Calculated properties

PBEsol gives BaSr3SeTe3 [Amm2] (+1% biaxial strain in the (010) plane) a directional harmonic mean hole mass ⟨1/mh*⟩⁻¹ of 0.372 m₀, a strain energy of 2.029 meV/atom and a ⟨σ∥⟩ (tension positive) of 0.900 GPa. LDA gives Mg4ZnSeTe4 [Cm] (biaxially strained by +1.5% in the (001) plane) (remark: doubtful) a directional harmonic mean hole mass ⟨1/mh*⟩⁻¹ of 0.372 m₀. TASK predicts that AgCuMgSiS4 [I-4] has a directional harmonic mean hole mass ⟨1/mh*⟩⁻¹ of 0.991 m₀. r2SCAN predicts that CaGe3Te4 [Pm] has a directional harmonic mean hole mass ⟨1/mh*⟩⁻¹ of 0.148 m₀ and a median optical excitation energy of 2.197 eV. EV93 gives K2AgAuSe2 [C2/m] (lattice fixed to that of K2AgAuS2) a directional harmonic mean hole mass ⟨1/mh*⟩⁻¹ of 0.865 m₀. vdW-DF3-opt1 predicts that CuAgAl2Te4 [Aem2] (remark: doubtful: the gap is so narrow that the bands may be inverted) has a directional harmonic mean hole mass ⟨1/mh*⟩⁻¹ of 0.482 m₀. LDA predicts that As2O3 [R3m] (remark: doubtful: it relaxed to a cell whose proportions differ from the given one's by over 8%) has a directional harmonic mean hole mass ⟨1/mh*⟩⁻¹ of 0.666 m₀. GLLB-SC gives TiSnPtS6 [P-31c] a directional harmonic mean hole mass ⟨1/mh*⟩⁻¹ of 1.125 m₀. r2SCAN predicts that SrHfSe3 [Cmcm] has a directional harmonic mean hole mass ⟨1/mh*⟩⁻¹ of 0.538 m₀. r2SCAN gives Ga2AlP3 [Cm] (under 1 GPa) a directional harmonic mean hole mass ⟨1/mh*⟩⁻¹ of 0.334 m₀. PBEsol predicts that monoclinic ZrO2 (shear strain of +4.5% between the [100] and [010] directions) (remark: doubtful) has a directional harmonic mean hole mass ⟨1/mh*⟩⁻¹ of 2.867 m₀. GLLB-SC predicts that HfZr2Se6 [P-31c] (biaxially strained by -1% in the (0001) plane) has a directional harmonic mean hole mass ⟨1/mh*⟩⁻¹ of 0.293 m₀.